Simulation summary

Compound  Case  Functional  Remark  Separation between the Ta under attack and the departing N [Å]  Distance between the attacked Ta and the N of the molecule [Å]  d(N_molecule–H_transferred) [Å]  Separation between the departing nitrogen and the hydrogen being transferred [Å]
Ta3N5 in non-crystalline form  reaction Ta-N + NH3 → Ta-NH2 + H-N of one molecule with one Ta-N bond, at one 2.2 Å bond picked for a low transition state and for a low product, with the attacked Ta bonded to 6 N, and the leaving N to 3 Ta at angles of 94° and 172° to the bond, with the molecule beside it, before it reacts  r2SCAN+rVV10  a learned potential made the glass; other bonds change too  2.40  2.47  1.07  1.64